r²SCAN run on Au6ZnIn (space group P4/mmm) finished: shear modulus = 10.5 GPa, Young's modulus E = 30.7 GPa, transverse contraction ratio = 0.46, mass per unit volume = 16.1 g/cm³, bulk modulus (K) = 135 GPa, A_U = 3.9
r²SCAN run on tetragonal Sr3Ca4Mg (space group P4/mmm) finished: shear modulus = 8.8 GPa, Young's modulus E = 22.5 GPa, transverse contraction ratio = 0.27, mass per unit volume = 2.06 g/cm³, bulk modulus (K) = 16.3 GPa, A_U = 1.1